First-principles data

A neutral vanadium-on-antimony antisite in trigonal VHf₆Sb₂ [P31m, No. 157] (27-atom supercell) was studied in r2SCAN+rVV10, where its DOS near E_F (about ±0.4 eV) equals 0.806 states/eV per atom.
A (100)-oriented film of MnKF₃ (around 9 Å in thickness) was studied in DFT (PBEsol) (remark: not the ground state), where its maximum site-projected spin moment equals 4.338 μB.